PBEsol gives zirconium aluminum nitride (Zr₄AlN₃) (P6₃/mmc) (on the lattice of Ti4AlN3) a density of states within about 0.4 eV of the Fermi level of 0.215 states/eV per atom.
r2SCAN+rVV10 predicts that ReW₃S₂Se₆ (P3m1) has a density of states within about 0.4 eV of the Fermi level of 0.235 states/eV per atom.
GFN1-xTB (tight binding) predicts that titanium tin molybdenum sulfide (Ti₂SnMoS₈) (C2/m) has a density of states within about 0.4 eV of the Fermi level of 0.602 states/eV per atom, a shear modulus (Hill average) of 22.22 GPa and a Young's modulus (Hill average) of 54.26 GPa.
BLYP predicts that erlichmanite (OsS₂) (remark: doubtful) has a density of states within about 0.4 eV of the Fermi level of 0.083 states/eV per atom.
PBE predicts that platinum mercury oxide (Pt₂Hg₂O₇) (Fd3̄m) (remark: doubtful: the average over energy may be far from the value at the Fermi level itself, and can even change the other way) has a density of states within about 0.4 eV of the Fermi level of 0.493 states/eV per atom.
PBEsol predicts that gallium vanadium carbide (GaVC₂) (P3m1) (+2% biaxial strain in the (0001) plane, other dimensions held) (remark: doubtful: the average over energy may be far from the value at the Fermi level itself, and can even change the other way) has a density of states within about 0.4 eV of the Fermi level of 0.366 states/eV per atom.
PBEsol predicts that cobalt zinc oxide (CoZnO₂) (P3m1) (P3m1 order with 33% unlike pairs) (remark: doubtful) has a density of states within about 0.4 eV of the Fermi level of 0.546 states/eV per atom and a spin polarisation near the Fermi level of -78.68 %.
PBE gives hafnium tantalum tungsten carbide (Hf₂Ta₃WC₆) (Cm) (-1% biaxial strain in the (001) plane) a density of states within about 0.4 eV of the Fermi level of 0.319 states/eV per atom, an energy relative to the unstrained cell of 4.519 meV/atom and a mean in-plane stress, positive in tension of -6.218 GPa.